formula; space group; system; functional; result
AlAgMgSe3; No. 9; -; SevenNet-l3i5+D3(BJ) (machine-learned potential); volume per atom 25 Å3/atom
HgN2; No. 12; at 2 GPa; PBEsol; "theoretical density 6.865 g/cm³; average nearest-neighbor distance ⟨dNN⟩ 1.736 angstrom; shortest Hg–neighbor distance in the first coordination shell 2.999 angstrom; first-shell Hg bond distance (max.) 3.342 angstrom; volume change -27.89 %"
La2Pt8NiPd; P63/mmc; -; r2SCAN; "density of states N(E) averaged over approximately EF ± 0.4 eV 0.694 states/eV per atom; relative energy E_rel (reference: P-6m2 ordering) -0.164 meV/atom"
RuI3; No. 148; -; r2SCAN+rVV10; density of states N(E) averaged over approximately EF ± 0.2 eV 1.178 states/eV per atom
Sn7In2; No. 162; -; vdW-DF2; density of states N(E) averaged over approximately EF ± 0.2 eV 0.478 states/eV per atom
Ni2InSn; Ama2; at 4 GPa; HSE06; density of states N(E) averaged over approximately EF ± 0.2 eV 0.308 states/eV per atom
Sn2Zn2SrBa; No. 164; -1.6% equibiaxial strain in (0001); r2SCAN; strain along the (0001) plane normal 1.364 %
Hf3V3GeSi2; No. 189; -; PET-OMat-S (machine-learned potential); lowest ω_opt(Γ) (< 0 if imaginary) -117.6 cm-1